DFT results

We ran HSE06 on the Al-Zr pair (AlLa–ZrLa) in hexagonal lanthanum oxide (P-3m1, #164) (charge 0, spin 1/2, about Cs symmetry, nucleus: La with 7 O at 2.40 to 2.65 Å, 4.01 Å from the atom with the most spin, mean of 2 alike) (remark: hardly checked against measurements for such a metal; this charge is never the stable one; the isotropic part lacks core polarization) and found that its isotropic part of the ¹³⁹La hyperfine tensor is 18.6 MHz and its anisotropic ¹³⁹La hyperfine coupling constant b (A∥ = a + 2b) is 0.78 MHz.